Calculated properties

When Sn6Mg5Ca (No. 12) is calculated with r²SCAN, the nearest-neighbour Mg–Sn distance is 2.93 Å and the nearest-neighbour Ca–Sn distance is 3.21 Å.
We ran r²SCAN on AgCsF5 (No. 71) and found that its nearest-neighbour Ag–F distance is 1.91 Å and its nearest-neighbour Cs–F distance is 3.21 Å.
We ran r²SCAN on Mg2Pt4Al3 (Cmce) and found that its nearest-neighbour Pt–Al distance is 2.45 Å and its nearest-neighbour Mg–Pt distance is 2.86 Å.
We ran r²SCAN on AlSr2SbS5 (No. 36) and found that its nearest-neighbour Al–S distance is 2.21 Å, its nearest-neighbour Sb–S distance is 2.46 Å and its nearest-neighbour Sr–S distance is 3.02 Å.
When In5Sc4Y (No. 123) is calculated with r²SCAN, the nearest-neighbour Sc–In distance is 3.13 Å and the shortest Y–Y bond length is 3.26 Å.
When InRu5Zr2Si2 (No. 127) is calculated with r²SCAN, the nearest-neighbour Ru–Si distance is 2.33 Å, the nearest-neighbour Ru–In distance is 2.74 Å and the nearest-neighbour Zr–Si distance is 2.77 Å.
We ran r²SCAN on UPd3Rb2S6 (No. 69) and found that its nearest-neighbour Pd–S distance is 2.35 Å, its nearest-neighbour U–S distance is 2.73 Å and its nearest-neighbour Rb–S distance is 3.31 Å.
When Co3Si2 (P-3m1) is calculated with r²SCAN, the nearest-neighbour Co–Si distance is 2.25 Å.